DFT results

According to rev-vdW-DF2, the reaction Rh(MeCp)(chd)* + O* → Rh(chd)* + cyclo[C(CH3)(O)CHCHCHCH]* on Rh(111) precovered with 7.6 O per nm² (1.57 nm² cell, chd: 1,3-cyclohexadiene) (remark: this method missed its lab check on clean surfaces' barriers; includes a transfer of charge that depends on the cell, and is probably overstated; the layer has a lower arrangement that the search missed; the barrier may be too high, as the path starts above the reactants' lowest state; the layer rearranges into a higher form than its reference, and a lower one may exist; the search may have missed a lower arrangement of the layer; the path may rise further; only an estimate, as no saddle converged) has a transition-state energy relative to the separately adsorbed reactants of 1.88 eV.
According to HSE, Pd<sub>In</sub> in InP (spin magnetic moments of 2 and 1 μB in charge states -1 and -2, respectively) (remark: the spin is unsure; such values missed their lab check) has an emission FWHM at 0 K for hole capture in charge state -2 of 0.13 eV.
At the transition-state theory on HSE06-D3(BJ)//r²SCAN+rVV10 with a ωB97M-V cluster correction level, the reaction O-H* + O-SiMe(OMe)2* → (O)2SiMe(OMe)* + MeOH (later ligand exchange; following O-H* + SiMe(OMe)3 → O-SiMe(OMe)2* + MeOH; the grafted Si is bonded to one O of the surface) on amorphous SiO2 with 4.1 OH per nm² (1.45 nm² cell) (remark: r2SCAN+rVV10 missed its lab check on barriers; one patch of a glass that a learned potential made) shows a decimal log of the per-second rate constant for surmounting the reaction barrier at 100 °C of -5.3, a decimal log of the per-second rate constant for surmounting the reaction barrier at 200 °C of -1.8, a decimal log of the per-second rate constant for surmounting the reaction barrier at 300 °C of 0.5 and a decimal log of the per-second rate constant for surmounting the reaction barrier at 400 °C of 2.1.
According to PBEsol on HSE06 geometries, the Al<sub>C</sub>–Al<sub>C</sub> center in C (space group Fd-3m) (charge +1, spin 1/2, about Cs symmetry, nucleus: C with 3 C at 1.49 to 1.63 Å and 2 Al at 1.79 to 2.26 Å, 4.17 Å from the atom with the most spin) has an isotropic ¹³C hyperfine coupling constant of 7.29 MHz, a b(¹³C) (where A∥ = a + 2b) of 4.77 MHz and a net unpaired spin inside the atomic Voronoi polyhedron of 0.037 electrons.
At the LAK on r²SCAN geometries level, a Zn atom (bonded to 4 O; 3.68 Å from the defect) at an O vacancy (charge +2; the missing O was bonded to 1 In, 1 Ga and 1 Zn; nearest metals In at 2.2 Å, Ga at 2.5 Å, Zn at 2.7 Å, Zn at 2.7 Å and In at 3.5 Å) in a-InGaZnO (In:Ga:Zn = 3:2:1) (remark: such values missed their lab check; a learned potential made the glass; the sign means little, as η is near 1) shows a ⁶⁷Zn quadrupole coupling C_Q (eQV_zz/h) of -20.4 MHz.
According to rev-vdW-DF2, IrCl3* → IrCl2* + Cl* on Si-terminated IrSi(011) (b < a < c) with 8.3 I nm⁻² preadsorbed (supercell area of 1.57 nm²) (remark: this method missed its lab check on clean surfaces' barriers; the layer rearranges into a higher form than its reference, and a lower one may exist; it may split as it lands; only an estimate, as no saddle converged) has an activation energy from the adsorbed reactant of 0.22 eV.
According to r²SCAN, H interstitial in amorphous In-Sn-O (In:Sn = 9:1) (n = 18 electron-trap sites, E<sub>F</sub> = E<sub>CBM</sub>) (remark: a learned potential made the glass; not checked against measurements) has a site fraction with stable q = +1 of 100 %.
At the r²SCAN on HSE06 geometries level, Mn<sub>Ti</sub> in rutile (TiO<sub>2</sub>) (charge -1, spin 2, about D2h symmetry, nucleus: Mn with 6 O at 1.94 to 2.09 Å, part of the defect and with the most spin) shows a net unpaired spin inside the atomic Voronoi polyhedron of 3.624 electrons.
At the r²SCAN level, an NbOI2-type monolayer of TaOCl2 (relaxed from a polar start) (remark: the same calculation in r2SCAN+rVV10 missed its lab check; it has no polar well) shows a metal off-center displacement along the metal–oxygen chain axis of 0.000 Å.
At the GGA-PBEsol level, randomly placed Sb atoms on Al sites in Al (space group Fm-3m) (N<sub>defects</sub>/N<sub>sites</sub> = 12.0/100) (remark: a cell changed shape, which a film might not allow) shows a minimum interatomic distance r<sub>min</sub> for Sb-Sb pairs of 3.04 Å, a minimum Sb–Al nearest-neighbor distance of 2.74 Å and a minimum interatomic distance r<sub>min</sub> for Al-Al pairs of 2.67 Å.
At the r²SCAN on r²SCAN+rVV10 geometries level, the reaction Nb-O + CH3OH → Nb-OCH3 + H-O of one molecule with one Nb-O bond in non-crystalline Nb<sub>2</sub>O<sub>5</sub> (at the bond giving the lowest saddle point located) (remark: barely checked against measurements; a learned potential made the glass; probably about 0.2 eV too low, to judge by coupled cluster on molecules; the search is unsure in glasses with a metal; the attacked bond doesn't fully break) shows a reaction barrier measured from the molecule's most stable state beside the bond of 0.28 eV.
According to GGA-PBEsol, Ag_6 adsorbed on the (2×1) O/Mo(110) surface with 0.50 ML O in triply coordinated sites (no chemical reaction with the support) (remark: the same calculation in r2SCAN+rVV10 missed its lab check; a larger cell may hold a lower, longer shape; the flat form isn't level) has a total energy difference, heaped or upright configuration minus flat-lying configuration of -0.04 eV.